First-principles data

We ran LDA (VWN) on MnSSe in #10 and found that its density of states within about 0.4 eV of the Fermi level is 0.559 states/eV per atom, its spin polarisation near the Fermi level is -21.31 % and its largest spin moment on one atom is 2.627 μB.
We ran rVV10 on TaNb3As2P2 in Pmm2 and found that its density of states within about 0.4 eV of the Fermi level is 0.236 states/eV per atom.